Task: estimate the r2SCAN+rVV10 result for a surface Ti atom (bonded to 6 Si, and to F and N of the adsorbate; 0.1 Å above the adsorbate-free surface's top heavy atom) beside reacted NF3 (split into N (on Si and Ti), F (on Si) and 2 × F (on Ti)) on bare (001) surface of C54-TiSi2 (surface concentration Γ = 0.64 nm⁻²) (remark: the thin slab distorts; the surface is metastable, as it has a lower form; other products may be lower).
Answer: shortest bond length Ti-Si 2.66 Å, longest bond length Ti-Si 2.91 Å, bond length Ti-F (to the adsorbate) 1.80 Å and bond length Ti-N (to the adsorbate) 2.34 Å